DFT results

[rev-vdW-DF2] dissociation of adsorbed CH3NCHC(CH2)OH into adsorbed CH3NCHC(CH2)O and H on Ni/Si-terminated NiSi(010) (b < a < c setting): d(O–H) at the transition state for the bond being cleaved = 1.29 Å, imaginary frequency of the transition state (magnitude, rigid slab) = 923 cm-1, Q_ads^TS (Bader, net) = -1.67 e, ZPE correction to the forward barrier = -0.18 eV
[rev-vdW-DF2] CH3CH(CH3)OH* → CH3CH(CH3)O* + H* on Mo(110) already carrying 2.7 × 10¹⁴ CH2CHCH2/cm², 1.12 nm² cell (remark: the barrier may be too high, as the path starts above the reactants' lowest state): d(O–H) at the transition state for the bond being cleaved = 1.17 Å, imaginary frequency of the transition state (magnitude, rigid slab) = 954 cm-1, Q_ads^TS (Bader, net) = -0.39 e, ZPE correction to the forward barrier = -0.18 eV
[rev-vdW-DF2] bond cleavage in CH3CH2OH* yielding CH3CH2O* and H* on the (111) facet of Ir after preadsorption of 1.9 C5H4Et per nm², 1.61 nm² cell: d(O–H) at the transition state for the bond being cleaved = 1.43 Å, imaginary frequency of the transition state (magnitude, rigid slab) = 930 cm-1, Q_ads^TS (Bader, net) = -0.26 e, ZPE correction to the forward barrier = -0.17 eV